At the r²SCAN level, Sc3RhAl3Sn2 (P-62m) shows a colour CIELAB (L*) of 74, a colour CIELAB (a*) of 0.00, a colour CIELAB (b*) of -1 and a colour CIELAB (C*) of 1.
According to r2SCAN+U, WLa3O7 (P2_1/m) has a distance to the next valence band of its spin of 1.99 eV.
According to r²SCAN, Nb7O13 (P-1) has a volume of 11.8 Å³/atom.
According to r²SCAN, Ba6Ge2Bi (Immm) has a magnetisation of 0.024 T and a spin polarisation at Fermi level of -54 %.
At the r²SCAN level, NbPdAl (Cmcm) shows a volume of 15.6 Å³/atom.
At the r2SCAN+rVV10 level, In2ZnRbBr5 (I4/mcm) shows an electrons per atom (filled shells, Rb 4p) of 6.0, a band centre from the valence band top (filled shells, Rb 4p) of -10.33 eV, an electrons per atom (filled shells, Zn 3d) of 10, a band centre from the valence band top (filled shells, Zn 3d) of -6.86 eV, an electrons per atom (filled shells, In 5s) of 1.9 and a band centre from the valence band top (filled shells, In 5s) of -2.59 eV.
At the r²SCAN level, UOTe (P4/nmm) shows a mean Bader charge (U) of 2.18 e, a mean Bader charge (O) of -1.31 e and a mean Bader charge (Te) of -0.87 e.
According to HSE, C12H12Cl2CoN2 (P-1) has a calculated least direct gap of 4.12 eV.
According to HSE, Rb2LiLuBr6 (Fm-3m) has a calculated least direct gap of 5.56 eV, a calculated band gap with spin-orbit coupling of 5.46 eV and a calculated least direct gap with spin-orbit coupling of 5.46 eV.
At the r2SCAN+rVV10 level, Sn2PbI6 (R-3m) shows a mean Bader charge (Pb) of 0.99 e, a mean Bader charge (Sn) of 0.97 e and a mean Bader charge (I) of -0.49 e.
According to r²SCAN, In5AgO8 (F-43m) has a field gradient Vzz (Ag) of 0.00 ×10²¹ V/m².
According to r2SCAN+rVV10, SnH5C2PO3 (Cc) has an elastic constant (C46) of 4.5 GPa.
According to r²SCAN, Ga5Ru6Zr (Cmmm) has a mean Bader basin volume (Zr) of 11.6 Å³, a mean Bader basin volume (Ru) of 16.7 Å³ and a mean Bader basin volume (Ga) of 11.4 Å³.
According to r²SCAN, Sc2Cu2Sr3O5Se2 (I4/mmm) has a mean electron effective mass of 0.37 m_e.
At the r²SCAN level, Pd9Mn2Ta (P4/mmm) shows a formation energy of -0.43 eV/atom.
At the r²SCAN level, Ag2BaGeF8 (P2/m) shows a gap slope with pressure of 34.5 meV/GPa, a calculated gap slope with log volume of -1.11 eV, a calculated least direct gap slope with log volume of -1.11 eV and a hydrostatic bulk modulus of 32.3 GPa.
At the r²SCAN level, InPt2Ba (P6_3/mmc) shows a quadrupole coupling size (In) of 405 MHz and a highest NQR line (In) of 67.5 MHz.
According to r²SCAN, La6Ir4Pd (I-42m) (remark: metallic, and in good metals electrons carry most of the heat) has a bulk over shear modulus of 6.67, a longitudinal sound speed of 3.14 km/s, a transverse sound speed of 1.11 km/s, a mean sound speed of 1.26 km/s, a Debye temperature of 127 K and a minimum lattice thermal conductivity of 0.34 W/(m K).
At the r²SCAN level, Sn2In3Ag4 (C2/m) shows a permittivity at 633 nm (ε1) of -21 and a permittivity at 633 nm (ε2) of 19.
According to r2SCAN with spin–orbit coupling, C16H12CdN10O6 (P-1) has a valence spin splitting of 0.00 meV, a valence spin splitting coefficient α of 0.00 eV Å, a conduction spin splitting of 0.00 meV and a conduction spin splitting coefficient α of 0.00 eV Å.
At the r²SCAN level, Pb2(CN2)Cl2 (C2/m) shows a calculated least direct gap of 2.78 eV and a calculated band gap with spin-orbit coupling of 2.46 eV.
According to r²SCAN, Zn2Ca2Ba (Cmmm) has a bulk modulus of 22 GPa.
According to r²SCAN, Ga4MgSr2Ge3 (P-4m2) has an interband ε2 (3 eV) of 15 and an interband ε2 (5 eV) of 5.9.
According to r2SCAN+rVV10, NdScSb (I4/mmm) has a quadrupole coupling size (Sb) of 5.06 MHz and a highest NQR line (Sb) of 1.52 MHz.